Ga2InBAs4(11-20) surface (R3m), 5.9 Å thick film | GGA-PBEsol | ionization potential 4.64 eV
VZnInF6(11-20) surface (P312), 8.0 Å thick film | HISS | ionization potential 7.42 eV
ordered AgTe0.5S1.5(010) surface (Cc), 17.0 Å thick film | PBEsol+D3 | ionization potential 5.07 eV
ordered GaSe0.5S0.5 (R3m), 2D form, number of layers: 3 | HSE06@PBE (remark: doubtful) | ionization potential 5.59 eV